(110) face of tungsten with a half monolayer of atomic oxygen adsorbed in threefold hollow positions (2×1 periodicity), MoCl5 adsorbed on a full inhibitor layer of butanethiol (bound by BuSH → C4H9S* + ½ H2; 5.3 per nm²), A = 1.70 nm², P = 10 Pa by transition-state theory on rev-vdW-DF2//r2SCAN+rVV10 (remark: not checked against measurements; each molecule is taken to wait as the bound ion; the adsorbed precursor is ionized, so this holds only at about one per cell; with estimated vibrations) → log10 of the equilibrium fractional coverage by the intact molecule, ignoring reactions (400 °C) -5.3
pristine (100) surface of TiN, Mo(CO)6 adsorbed on a full inhibitor layer of 1,3-dimethylimidazol-2-ylidene (bound by IMe → C5H7N2* + ½ H2; 3.4 per nm²), less one molecule per cell,, A = 1.78 nm², P = 10 Pa by transition-state theory on r2SCAN+rVV10 (remark: not checked against measurements; with estimated vibrations) → log10 of the equilibrium fractional coverage by the intact molecule, ignoring reactions (250 °C) -4.3
amorphous HfO2 with 6.7 OH per nm², tetrakis(dimethylamido)hafnium adsorbed on a full inhibitor layer of (dimethylamino)dimethyl(3,3,3-trifluoropropyl)silane (bound by SiMe2(C2H4CF3)(NMe2) + H* → SiC5H10F3* + C2H7N; 1.7 per nm²), 1.19 nm² cell, gas at 10 Pa by transition-state theory on rev-vdW-DF2//r2SCAN+rVV10 (remark: not checked against measurements; one patch of a glass that a learned potential made; with estimated vibrations) → log10 of the equilibrium fractional coverage by the intact molecule, ignoring reactions (250 °C) -9.8
amorphous SiO2 with a methylated surface, used as a model of SiOCH, having 2.8 Si-CH3 and 1.4 OH per square nanometer, bis(N,N'-diisopropylacetamidinato)manganese adsorbed on a full inhibitor layer of (dimethylamino)trimethylsilane (bound by SiMe3(NMe2) + H* → SiC3H9* + C2H7N; 0.7 per nm²), A = 1.45 nm², P = 10 Pa by transition-state theory on rev-vdW-DF2//r2SCAN+rVV10 (remark: not checked against measurements; one patch of a glass that a learned potential made; the slab may have a lower form; with estimated vibrations) → log10 of the equilibrium fractional coverage by the intact molecule, ignoring reactions (250 °C) -8.2
Mo(110), with half a layer of O in threefold hollows (2×1), MoO2Cl2 adsorbed on a full inhibitor layer of aniline (bound by aniline → C6H6N* + ½ H2; 3.9 per nm²), less one molecule per cell,, 1.82 nm² cell, gas at 10 Pa by transition-state theory on r2SCAN+rVV10 (remark: not checked against measurements; with estimated vibrations) → log10 of the equilibrium fractional coverage by the intact molecule, ignoring reactions (400 °C) 0.0
bare (111) face of copper, tricarbonyl(trimethylenemethane)ruthenium adsorbed on a full inhibitor layer of hexafluoroacetylacetone (enol) (bound by Hhfac → C5HO2F6* + ½ H2; 2.7 per nm²), less one molecule per cell,, A = 1.48 nm², P = 10 Pa by transition-state theory on optB88-vdW//r2SCAN+rVV10 (remark: not checked against measurements; the inhibitors move aside, over an unknown barrier; with estimated vibrations) → log10 of the equilibrium fractional coverage by the intact molecule, ignoring reactions (250 °C) -7.0
bare (0001) face of ruthenium, bis(cyclopentadienyl)cobalt adsorbed on a full inhibitor layer of acetic acid (bound by AcOH → C2H3O2* + ½ H2; 7.6 per nm²), less one molecule per cell,, A = 1.57 nm², P = 10 Pa by transition-state theory on r2SCAN+rVV10 (remark: not checked against measurements; with estimated vibrations) → log10 of the equilibrium fractional coverage by the intact molecule, ignoring reactions (250 °C) -9.0
OH-terminated amorphous Al2O3 (7.2 OH nm⁻²), MoO2Cl2 adsorbed on a full inhibitor layer of pinacolborane (bound by HBpin + H* → BC6H12O2* + H2; 2.7 per nm²), A = 1.11 nm², P = 10 Pa by transition-state theory on HSE06-D3(BJ)//r2SCAN+rVV10 (remark: not checked against measurements; one patch of a glass that a learned potential made; the slab has a lower form; with estimated vibrations) → log10 of the equilibrium fractional coverage by the intact molecule, ignoring reactions (400 °C) -8.0